DFT results

DFT-PBEsol gives LaHfNO2 (space group Pmma) a heat of formation of -2.86 eV/atom.
DFT-PBEsol predicts that Ga5Sn3 (space group P4/mmm) has a heat of formation of 0.03 eV/atom.
DFT (r2SCAN) gives Ba5MgTe5S (space group Cm) a heat of formation of -1.90 eV/atom.
hybrid DFT (HSE06) predicts that CoSn4 (space group Ccce) has a heat of formation of 0.10 eV/atom.
DFT (r2SCAN) gives Sr2Fe2CP2 (space group C2/m) a heat of formation of -0.60 eV/atom.
DFT (r2SCAN) predicts that Sn2Zn3Se3Te2 (space group R-3m) has a heat of formation of -0.35 eV/atom.
r²SCAN+rVV10 gives BaSr2Mg3O6 (space group C2) a heat of formation of -2.88 eV/atom.
SevenNet-0+D3(BJ) (machine-learned potential) gives C8H9BrN2O3 (space group P-1) (remark: doubtful: it relaxed to a cell whose proportions differ from the given one's by over 8%) a heat of formation of -0.41 eV/atom.